Task: estimate the GGA-PBEsol result for a (100) film of Ti2Nb3Ru5 (about 13 Å thick ({211} on the underlying cubic axes)).
Answer: lattice parameter a 4.316 Å, length of lattice vector b 5.351 Å, mean NN distance 2.578 Å and geometric thickness (center to center of the outermost atoms) 11.39 Å

Q: What does HSE06 hybrid DFT give for a Ge atom occupying an O lattice site (next to 2 Cu and 1 Mo) in copper molybdate-III (1 in 16) (remark: not the ground state)?
A: The total magnetization of the cell is 0.000 μB and the maximum site-projected spin moment is 0.002 μB.

Q: What does r2SCAN meta-GGA give for a (110)-oriented Bi4Y5S surface (I4/m) (13.6 Å film)?
A: The mean NN distance is 2.959 Å, the distance between the top and bottom atomic planes of the slab is 12.74 Å and the minimum nearest-neighbour distance is 2.720 Å.

Task: estimate the HSE06+BSE result for ordered GaSi0.5Ge0.5O3 (P31m).
Answer: index of refraction at 589 nm (excitons included) 1.931

Task: estimate the HSE06+D3 result for a two-dimensional crystal of titanium dichloride (Fmm2) (1 layer).
Answer: computed E_gap 1.47 eV

Q: What does GGA-PBEsol give for the (11-20) surface of Na2SrO2 (P-3m1) (9.4 Å film)?
A: The electron affinity χ is 1.75 eV.

Q: What does HSEsol give for a (110)-oriented ordered Hf0.5Ti0.5Ge2 surface (C2/m) (11.8 Å film)?
A: The computed E_gap is 0.00 eV.

Task: estimate the rVV10 result for HfTi4S10 (P-3m1) (remark: doubtful: the average over energy may be far from the value at the Fermi level itself, and can even change the other way).
Answer: density of states within about 0.4 eV of the Fermi energy 0.227 states/eV per atom